Calculated properties

HSE predicts that N on C's site next to interstitial F in 4H-SiC (space group P63mc) (4H polytype, charge +1, spin 1/2, on the quasi-cubic site of C, about Cs symmetry, nucleus: C with 4 Si at 1.87 to 1.91 Å, 2.55 Å from the atom with the most spin, mean of 2 alike) (remark: this charge is never the stable one) has a ¹³C Fermi contact term a of 25.1 MHz, a ¹³C anisotropic hyperfine parameter b (A∥ = a + 2b) of 8.16 MHz, an integrated spin magnetization in the atom's Voronoi volume of 0.072 electrons, a s-projected spin magnetization within the atom's PAW sphere of 0.005 electrons and an atomic p spin population ρp (PAW sphere) of 0.043 electrons.
HSE gives the N interstitial (Nᵢ) in carbon (space group No. 227) (charge 0, spin 1/2, about C2v symmetry, nucleus: C with 4 C at 1.50 to 1.55 Å, 3.54 Å from the atom with the most spin, mean of 4 alike) a ¹³C Fermi contact term a of 9.62 MHz, a ¹³C anisotropic hyperfine parameter b (A∥ = a + 2b) of 1.20 MHz, an integrated spin magnetization in the atom's Voronoi volume of 0.008 electrons, a s-projected spin magnetization within the atom's PAW sphere of 0.001 electrons and an atomic p spin population ρp (PAW sphere) of 0.004 electrons.